DFT results

We ran ωB97M(2)//PBE0-D3(BJ) on the gas-phase reaction Hf(NMe2)3(hfac) → Hf(NMe2)3 + hfac (hfac: hexafluoroacetylacetonato) (remark: not checked against measurements) and found that its bond dissociation enthalpy at 298 K is 561.2 kJ mol⁻¹.

When the reaction C2H4* → 2 CH2* on Si-terminated C54-TiSi2(111) is calculated with harmonic transition-state theory on RPBE//rev-vdW-DF2, the 200 °C forward rate constant, log10(k/s⁻¹) is 1.5, the 300 °C forward rate constant, log10(k/s⁻¹) is 3.6, the 400 °C forward rate constant, log10(k/s⁻¹) is 5.1, the log10 kb (s⁻¹ per site, unit coverages) at 300 °C is 6.3 and the common logarithm of the reaction probability per molecule striking the surface from the gas at 300 °C is -12.7.

We ran PBEsol on HSE06 geometries on a V_{O} center in ferroelectric orthorhombic hafnium dioxide (charge +1, spin 1/2, on the O site with 3 Hf at a mean 2.10 Å, about C1 symmetry, nucleus: O with 4 Hf at 2.09 to 2.34 Å, 4.49 Å from the atom with the most spin) (remark: the electron may be partly the host's own) and found that its ¹⁷O isotropic hyperfine coupling constant is -11.4 MHz, its b(¹⁷O) in A∥ = a + 2b is -3.77 MHz and its ∫(ρ↑ − ρ↓) dV over the atom's Voronoi cell is 0.062 electrons.

We ran r²SCAN+rVV10//rev-vdW-DF2 on the reaction IrCp(CO)2* + O* → Ir(cyclo[CCHCHCHCH])(CO)2* + OH* on Ir(211) (remark: the same calculation in rev-vdW-DF2 missed its lab check; a pose with a barely broken bond is lower) and found that its energy barrier measured from the isolated adsorbed reactants is 2.21 eV.

We ran r²SCAN+rVV10 on H2O2 adsorbed on hydroxylated m-ZrO2(-111), 4.5 bridging OH nm⁻² (non-dissociative adsorption, θ = 0.75 nm⁻²) (remark: at best metastable, as a reacted form is lower in r2SCAN+rVV10; a bond of the surface opens) and found that its slab deformation energy is 0.45 eV, its E(adsorbate in adsorbed geometry) − E(relaxed free adsorbate) is 0.19 eV, its ΔE_int of the deformed adsorbate and slab is -2.06 eV, its E_ads,nl (nonlocal dispersion part of the adsorption energy) is -0.15 eV, its change in zero-point energy upon adsorption is 0.06 eV and its highest harmonic vibrational frequency of the adsorbate is 3346 cm⁻¹.

When a random distribution of interstitial carbon in CoSi2 (cobalt disilicide) [Fm-3m, no. 225] (2.9 per 100 host sites, initial site from a DFT search) is calculated with LDA on PBEsol geometries (remark: the interstitials may not be on their most stable site), the DOS at EF is 0.30 states/(eV atom).

We ran PBEsol on HSE06 geometries on a nearest-neighbor V_{Si}–H_{i} pair in quartz (silicon dioxide) [P3_221, no. 154] (charge 0, spin 1/2, about C1 symmetry, nucleus: O with 1 O at 1.33 Å, part of the defect and with the most spin) and found that its ¹⁷O isotropic hyperfine coupling constant is -17.7 MHz, its b(¹⁷O) in A∥ = a + 2b is -110 MHz, its ¹⁷O NQCC is 19.1 MHz and its ∫(ρ↑ − ρ↓) dV over the atom's Voronoi cell is 0.670 electrons.

We ran r²SCAN + a Boltzmann-Landauer line model on a polycrystalline θ-CuAl2 interconnect line with a 1 nm nonconducting liner (depth-to-width ratio 2, at 295 K, specularity p = 0, grain length equal to conductor width) (remark: not checked against measurements; some of the line model's inputs missed their lab checks; the comparison may favor copper; the grain boundaries' resistance may not be converged) and found that its resistance normalized to a Cu line with a 2 nm liner at 10 nm trench width is 1.44, its resistance normalized to a Cu line with a 2 nm liner at 20 nm trench width is 2.08 and its resistance normalized to a Cu line with a 2 nm liner at 50 nm trench width is 2.63.